crystal & system & functional & remark & result \\
\hline
a-In-Ga-O (cation ratio In:Ga = 1:2) & O atom (neighbours Ga at 1.92 Å (which has 5 O), In at 2.13 Å (6 O), In at 2.14 Å (6 O), In at 2.38 Å (6 O)), melt-quench model no. 3, without defects, 1 eV smearing, energy calibration from the experimental ZnO peak position & r2SCAN with a full core hole & such values missed their lab check; a learned potential made the glass & leading-edge position of the O K-edge XAS at σ_abs = 0.25 Mb 531.92 eV; centre of gravity of the oxygen K-edge X-ray absorption spectrum over 528–548 eV 538.69 eV; E_peak (O K-edge XAS, peak 1 of 4) 533.8 eV; position of the 2nd of 4 oxygen K-edge absorption peaks 536.3 eV; O K-edge absorption peak energy (3rd of 4 peaks) 539.7 eV; O K-edge XAS peak position (4th of 4 peaks) 544.1 eV \\
amorphous InGaZnO4 with a low mass density of 5.53 g cm⁻³ & O atom (neighbours Ga at 1.81 Å (which has 5 O), Zn at 1.92 Å (4 O), Zn at 1.93 Å (4 O); 3.36 Å from the defect) at an O vacancy (charge 0; the missing O was bonded to 2 In and 1 Ga; nearest metals Ga at 1.2 Å, In at 1.8 Å, In at 2.6 Å, Ga at 3.3 Å and Zn at 3.6 Å), broadened by 1 eV, energy scale aligned to the experimental peak of ZnO & LAK with a full core hole on r2SCAN geometries & such values missed their lab check; a learned potential made the glass & leading-edge position of the O K-edge XAS at σ_abs = 0.25 Mb 532.71 eV; centre of gravity of the oxygen K-edge X-ray absorption spectrum over 528–548 eV 538.61 eV; E_peak (O K-edge XAS, peak 1 of 2) 535.0 eV; position of the 2nd of 2 oxygen K-edge absorption peaks 537.5 eV \\
a-In-Zn-O (cation ratio In:Zn = 5:1) & O atom (neighbours In at 2.10 Å (which has 5 O), In at 2.11 Å (5 O), In at 2.14 Å (5 O); 1.68 Å from the defect) at an O vacancy (charge +2; the missing O was bonded to 3 In and 1 Zn; nearest metals In at 2.2 Å, In at 2.3 Å, Zn at 2.7 Å, In at 2.7 Å and In at 3.4 Å), broadened by 1 eV, energy scale aligned to the experimental peak of ZnO & r2SCAN with half a core hole & such values missed their lab check; a learned potential made the glass & leading-edge position of the O K-edge XAS at σ_abs = 0.25 Mb 531.17 eV; centre of gravity of the oxygen K-edge X-ray absorption spectrum over 528–548 eV 538.35 eV; E_peak (O K-edge XAS, peak 1 of 3) 533.5 eV; position of the 2nd of 3 oxygen K-edge absorption peaks 535.6 eV; O K-edge absorption peak energy (3rd of 3 peaks) 546.2 eV \\
amorphous In-Zn oxide (In:Zn = 1:5) & O atom (neighbours Zn at 1.96 Å (which has 4 O), In at 2.13 Å (5 O), In at 2.20 Å (6 O), Zn at 2.23 Å (5 O)), defect-free, quenched sample 5, 1 eV broadening, energy scale calibrated to ZnO's measured peak & LAK with a full core hole on r2SCAN geometries & such values missed their lab check; a learned potential made the glass & leading-edge position of the O K-edge XAS at σ_abs = 0.25 Mb 531.24 eV; centre of gravity of the oxygen K-edge X-ray absorption spectrum over 528–548 eV 538.27 eV; E_peak (O K-edge XAS, peak 1 of 3) 532.4 eV; position of the 2nd of 3 oxygen K-edge absorption peaks 540.5 eV; O K-edge absorption peak energy (3rd of 3 peaks) 547.4 eV \\
amorphous Ga-Zn oxide (Ga:Zn = 5:1) & O atom (neighbours Ga at 1.85 Å (which has 4 O), Ga at 1.93 Å (5 O), Ga at 1.98 Å (5 O)), defect-free, quenched sample 1, 1 eV broadening, energy scale calibrated to ZnO's measured peak & r2SCAN with a full core hole & such values missed their lab check; a learned potential made the glass & leading-edge position of the O K-edge XAS at σ_abs = 0.25 Mb 532.60 eV; centre of gravity of the oxygen K-edge X-ray absorption spectrum over 528–548 eV 539.07 eV; E_peak (O K-edge XAS, peak 1 of 4) 534.9 eV; position of the 2nd of 4 oxygen K-edge absorption peaks 537.5 eV; O K-edge absorption peak energy (3rd of 4 peaks) 540.9 eV; O K-edge XAS peak position (4th of 4 peaks) 543.9 eV \\